r2SCAN run on a-InGaZnO4 (low density, 5.24 g/cc), Ga atom (bonded to 4 O; 2.75 Å from the defect) at an O vacancy (charge 0; the missing O was bonded to 2 Ga and 1 Zn; nearest metals Zn at 1.4 Å, Ga at 1.7 Å, Ga at 2.8 Å, Ga at 3.6 Å and In at 3.7 Å) (remark: not checked against measurements; a learned potential made the glass; with the core hole its sign may differ) finished: initial-state contribution to the Ga 1s binding energy shift from the average over Ga atoms in the defect-free film = 0.36 eV, initial-state Ga 1s core-level binding energy shift relative to the same atom in the defect-free structure = 0.23 eV
r2SCAN run on gallium zinc oxide (amorphous, 5 Ga per 1 Zn), Ga atom (bonded to 5 O; 2.55 Å from the defect) at interstitial H (charge -1; as a hydroxyl; nearest metals Ga at 2.4 Å, Ga at 2.6 Å, Ga at 2.6 Å, Ga at 2.8 Å and Zn at 2.8 Å) (remark: not checked against measurements; a learned potential made the glass; it may ionize in a larger cell; metals trap two of the electrons, and in HSE06 such forms are almost never as stable as charge +1; includes a lasting rearrangement of the glass; without the cell's charged background, about 0.2 eV higher per unit of positive charge; with the core hole its sign may differ) finished: initial-state contribution to the Ga 1s binding energy shift from the average over Ga atoms in the defect-free film = 0.04 eV, initial-state Ga 1s core-level binding energy shift relative to the same atom in the defect-free structure = 0.20 eV
r2SCAN run on amorphous In-Ga oxide (In:Ga = 1:5), Ga atom (bonded to 4 O; 3.95 Å from the defect) at an O vacancy holding two H (charge 0; as two H on metals; the missing O was bonded to 1 In and 3 Ga; nearest metals Ga at 2.1 Å, Ga at 2.1 Å, In at 2.3 Å, Ga at 2.8 Å and In at 3.5 Å) (remark: not checked against measurements; a learned potential made the glass; with the core hole its sign may differ) finished: initial-state contribution to the Ga 1s binding energy shift from the average over Ga atoms in the defect-free film = -0.09 eV, initial-state Ga 1s core-level binding energy shift relative to the same atom in the defect-free structure = -0.17 eV
r2SCAN run on amorphous InGaZnO_x (In/Ga/Zn molar ratio 5/1/6), Ga atom (with a share of the trapped electrons; neighbours O at 1.96, 1.97 and 1.99 Å; nearest metal Zn at 2.54 Å; 1.52 Å from the defect) at an O vacancy (charge 0; the missing O was bonded to 1 In, 1 Ga and 1 Zn; nearest metals Ga at 1.5 Å, Zn at 1.7 Å, In at 2.4 Å, Zn at 3.2 Å and In at 3.7 Å) (remark: not checked against measurements; a learned potential made the glass; with the core hole its sign may differ) finished: initial-state contribution to the Ga 1s binding energy shift from the average over Ga atoms in the defect-free film = 0.20 eV, initial-state Ga 1s core-level binding energy shift relative to the same atom in the defect-free structure = 0.09 eV
r2SCAN run on amorphous-phase Ga2O3, Ga atom (bonded to 5 O; 3.06 Å from the defect) at interstitial H (charge -1; as a hydroxyl; nearest metals Ga at 2.6 Å, Ga at 2.6 Å, Ga at 2.8 Å, Ga at 2.9 Å and Ga at 3.1 Å) (remark: not checked against measurements; a learned potential made the glass; metals trap two of the electrons, and in HSE06 such forms are almost never as stable as charge +1; includes a lasting rearrangement of the glass; without the cell's charged background, about 0.2 eV higher per unit of positive charge; with the core hole its sign may differ) finished: initial-state contribution to the Ga 1s binding energy shift from the average over Ga atoms in the defect-free film = 0.01 eV, initial-state Ga 1s core-level binding energy shift relative to the same atom in the defect-free structure = -0.12 eV
r2SCAN run on indium gallium oxide (amorphous, 3 In per 1 Ga), Ga atom (bonded to 5 O; 3.52 Å from the defect) at an O vacancy holding one H (charge +1; as H on metal; the missing O was bonded to 3 In and 1 Ga; nearest metals In at 2.0 Å, In at 2.2 Å, In at 2.3 Å, Ga at 2.9 Å and In at 3.7 Å) (remark: not checked against measurements; a learned potential made the glass; without the cell's charged background, about 0.2 eV higher per unit of positive charge; with the core hole its sign may differ) finished: initial-state contribution to the Ga 1s binding energy shift from the average over Ga atoms in the defect-free film = 0.07 eV, initial-state Ga 1s core-level binding energy shift relative to the same atom in the defect-free structure = 0.07 eV
r2SCAN run on amorphous In-Ga-Zn oxide (In:Ga:Zn = 1:3:2), Ga atom (bonded to 4 O; 2.71 Å from the defect) at interstitial H (charge -1; as a hydroxyl; nearest metals Zn at 2.4 Å, In at 2.7 Å, Ga at 2.7 Å, Zn at 2.7 Å and In at 2.8 Å) (remark: not checked against measurements; a learned potential made the glass; metals trap two of the electrons, and in HSE06 such forms are almost never as stable as charge +1; includes a lasting rearrangement of the glass; without the cell's charged background, about 0.2 eV higher per unit of positive charge; with the core hole its sign may differ) finished: initial-state contribution to the Ga 1s binding energy shift from the average over Ga atoms in the defect-free film = 0.27 eV, initial-state Ga 1s core-level binding energy shift relative to the same atom in the defect-free structure = 0.09 eV
r2SCAN run on amorphous InGaZnO_x (In/Ga/Zn molar ratio 2/3/1), Ga atom (bonded to 5 O; 3.07 Å from the defect) at interstitial H (charge -1; as H on metal; nearest metals Ga at 1.5 Å, Ga at 1.9 Å, Ga at 3.1 Å, Ga at 3.6 Å and In at 3.8 Å) (remark: not checked against measurements; a learned potential made the glass; usually not the lowest form at this charge; includes a lasting rearrangement of the glass; without the cell's charged background, about 0.2 eV higher per unit of positive charge; with the core hole its sign may differ) finished: initial-state contribution to the Ga 1s binding energy shift from the average over Ga atoms in the defect-free film = 0.10 eV, initial-state Ga 1s core-level binding energy shift relative to the same atom in the defect-free structure = 0.18 eV
r2SCAN run on amorphous In-Ga-Zn oxide (In:Ga:Zn = 2:1:1), Ga atom (neighbours O at 1.83, 1.87, 1.88 and 1.92 Å; nearest metal Ga at 2.73 Å; 2.25 Å from the defect) at an O vacancy (charge +2; the missing O was bonded to 2 Ga and 1 Zn; nearest metals Zn at 2.0 Å, Ga at 2.2 Å, Ga at 2.3 Å, Ga at 2.5 Å and Ga at 3.3 Å) (remark: not checked against measurements; a learned potential made the glass; without the cell's charged background, about 0.2 eV higher per unit of positive charge; with the core hole its sign may differ) finished: initial-state contribution to the Ga 1s binding energy shift from the average over Ga atoms in the defect-free film = 0.97 eV, initial-state Ga 1s core-level binding energy shift relative to the same atom in the defect-free structure = 0.71 eV
r2SCAN run on amorphous InGaZnO_x (In/Ga/Zn molar ratio 1/1/2), Ga atom (bonded to 4 O; 2.89 Å from the defect) at interstitial H (charge -1; as a hydroxyl; nearest metals Zn at 2.5 Å, Zn at 2.6 Å, Ga at 2.9 Å, In at 3.4 Å and Ga at 3.5 Å) (remark: not checked against measurements; a learned potential made the glass; metals trap two of the electrons, and in HSE06 such forms are almost never as stable as charge +1; without the cell's charged background, about 0.2 eV higher per unit of positive charge; with the core hole its sign may differ) finished: initial-state contribution to the Ga 1s binding energy shift from the average over Ga atoms in the defect-free film = -0.19 eV, initial-state Ga 1s core-level binding energy shift relative to the same atom in the defect-free structure = 0.09 eV
r2SCAN run on amorphous InGaZnO_x (In/Ga/Zn molar ratio 3/1/2), Ga atom (bonded to 5 O; 3.66 Å from the defect) at interstitial H (charge -1; as H on metal; nearest metals In at 1.7 Å, Zn at 2.4 Å, Zn at 2.4 Å, Zn at 2.5 Å and In at 2.8 Å) (remark: not checked against measurements; a learned potential made the glass; usually not the lowest form at this charge; without the cell's charged background, about 0.2 eV higher per unit of positive charge; with the core hole its sign may differ) finished: initial-state contribution to the Ga 1s binding energy shift from the average over Ga atoms in the defect-free film = 0.03 eV, initial-state Ga 1s core-level binding energy shift relative to the same atom in the defect-free structure = 0.02 eV
r2SCAN run on amorphous Ga-Zn oxide (Ga:Zn = 1:1), Ga atom (bonded to 3 O and 1 H; to 4 O without the defect; 1.73 Å from the defect) at an O vacancy holding one H (charge +1; as H on metal; the missing O was bonded to 3 Ga; nearest metals Ga at 1.7 Å, Ga at 2.0 Å, Ga at 2.7 Å, Zn at 3.2 Å and Zn at 3.2 Å) (remark: not checked against measurements; a learned potential made the glass; without the cell's charged background, about 0.2 eV higher per unit of positive charge; with the core hole its sign may differ) finished: initial-state contribution to the Ga 1s binding energy shift from the average over Ga atoms in the defect-free film = 0.52 eV, initial-state Ga 1s core-level binding energy shift relative to the same atom in the defect-free structure = 0.48 eV
r2SCAN run on amorphous In-Ga-Zn oxide (In:Ga:Zn = 1:4:1), Ga atom (bonded to 4 O; 1.72 Å from the defect) at an O vacancy (charge +2; the missing O was bonded to 1 In and 2 Ga; nearest metals Ga at 1.7 Å, Ga at 2.1 Å, In at 2.8 Å, Zn at 3.0 Å and Ga at 3.4 Å) (remark: not checked against measurements; a learned potential made the glass; without the cell's charged background, about 0.2 eV higher per unit of positive charge; with the core hole its sign may differ) finished: initial-state contribution to the Ga 1s binding energy shift from the average over Ga atoms in the defect-free film = 0.16 eV, initial-state Ga 1s core-level binding energy shift relative to the same atom in the defect-free structure = -0.04 eV
r2SCAN run on indium gallium oxide (amorphous, 1 In per 1 Ga), Ga atom (bonded to 4 O; 3.56 Å from the defect) at an O vacancy holding one H (charge -1; as H on metal; the missing O was bonded to 3 In and 1 Ga; nearest metals Ga at 1.7 Å, In at 1.8 Å, In at 2.5 Å, Ga at 3.6 Å and Ga at 3.7 Å) (remark: not checked against measurements; a learned potential made the glass; metals trap two of the electrons, and in HSE06 such forms are almost never as stable as charge +1; without the cell's charged background, about 0.2 eV higher per unit of positive charge; with the core hole its sign may differ) finished: initial-state contribution to the Ga 1s binding energy shift from the average over Ga atoms in the defect-free film = -0.13 eV, initial-state Ga 1s core-level binding energy shift relative to the same atom in the defect-free structure = -0.19 eV
r2SCAN run on amorphous InGaZnO_x (In/Ga/Zn molar ratio 3/1/1), Ga atom (bonded to 4 O; 3.58 Å from the defect) at an O vacancy (charge +2; the missing O was bonded to 2 In and 2 Zn; nearest metals Zn at 2.2 Å, Zn at 2.7 Å, In at 2.9 Å, Ga at 3.1 Å and Ga at 3.1 Å) (remark: not checked against measurements; a learned potential made the glass; without the cell's charged background, about 0.2 eV higher per unit of positive charge; with the core hole its sign may differ) finished: initial-state contribution to the Ga 1s binding energy shift from the average over Ga atoms in the defect-free film = -0.11 eV, initial-state Ga 1s core-level binding energy shift relative to the same atom in the defect-free structure = -0.22 eV
r2SCAN run on amorphous InGaZnO_x (In/Ga/Zn molar ratio 4/1/1), Ga atom (bonded to 4 O; 2.88 Å from the defect) at interstitial H (charge -1; as H on metal; nearest metals Zn at 1.8 Å, In at 1.8 Å, In at 2.8 Å, Ga at 2.9 Å and In at 3.0 Å) (remark: not checked against measurements; a learned potential made the glass; usually not the lowest form at this charge; without the cell's charged background, about 0.2 eV higher per unit of positive charge; with the core hole its sign may differ) finished: initial-state contribution to the Ga 1s binding energy shift from the average over Ga atoms in the defect-free film = 0.03 eV, initial-state Ga 1s core-level binding energy shift relative to the same atom in the defect-free structure = 0.01 eV
r2SCAN run on amorphous InGaZnO_x (In/Ga/Zn molar ratio 2/1/2), Ga atom (bonded to 5 O; to 4 O without the defect; 2.53 Å from the defect) at an O vacancy holding one H (charge -1; as H on metal; the missing O was bonded to 3 In; nearest metals In at 2.1 Å, In at 2.1 Å, In at 2.2 Å, Ga at 3.3 Å and In at 3.3 Å) (remark: not checked against measurements; a learned potential made the glass; metals trap two of the electrons, and in HSE06 such forms are almost never as stable as charge +1; without the cell's charged background, about 0.2 eV higher per unit of positive charge; with the core hole its sign may differ) finished: initial-state contribution to the Ga 1s binding energy shift from the average over Ga atoms in the defect-free film = -0.39 eV, initial-state Ga 1s core-level binding energy shift relative to the same atom in the defect-free structure = -0.51 eV
r2SCAN run on amorphous In-Ga-Zn oxide (In:Ga:Zn = 1:2:1), Ga atom (bonded to 4 O; 3.03 Å from the defect) at interstitial H (charge -1; as H on metal; nearest metals Zn at 1.8 Å, In at 1.9 Å, Zn at 2.8 Å, Ga at 3.0 Å and Zn at 3.2 Å) (remark: not checked against measurements; a learned potential made the glass; usually not the lowest form at this charge; includes a lasting rearrangement of the glass; without the cell's charged background, about 0.2 eV higher per unit of positive charge; with the core hole its sign may differ) finished: initial-state contribution to the Ga 1s binding energy shift from the average over Ga atoms in the defect-free film = 0.28 eV, initial-state Ga 1s core-level binding energy shift relative to the same atom in the defect-free structure = 0.09 eV
r2SCAN run on amorphous InGaZnO_x (In/Ga/Zn molar ratio 5/1/3), Ga atom (bonded to 4 O; 3.69 Å from the defect) at interstitial H (charge +1; as a hydroxyl; nearest metals In at 2.6 Å, Zn at 2.6 Å, In at 2.6 Å, In at 2.6 Å and In at 2.7 Å) (remark: not checked against measurements; a learned potential made the glass; without the cell's charged background, about 0.2 eV higher per unit of positive charge; with the core hole its sign may differ) finished: initial-state contribution to the Ga 1s binding energy shift from the average over Ga atoms in the defect-free film = -0.10 eV, initial-state Ga 1s core-level binding energy shift relative to the same atom in the defect-free structure = 0.05 eV
r2SCAN run on gallium zinc oxide (amorphous, 2 Ga per 1 Zn), Ga atom (bonded to 5 O; to 4 O without the defect; 2.83 Å from the defect) at interstitial H (charge -1; as a hydroxyl; nearest metals Zn at 2.4 Å, Zn at 2.5 Å, Zn at 2.6 Å, Zn at 2.8 Å and Ga at 2.8 Å) (remark: not checked against measurements; a learned potential made the glass; metals trap two of the electrons, and in HSE06 such forms are almost never as stable as charge +1; includes a lasting rearrangement of the glass; without the cell's charged background, about 0.2 eV higher per unit of positive charge; with the core hole its sign may differ) finished: initial-state contribution to the Ga 1s binding energy shift from the average over Ga atoms in the defect-free film = 0.19 eV, initial-state Ga 1s core-level binding energy shift relative to the same atom in the defect-free structure = 0.37 eV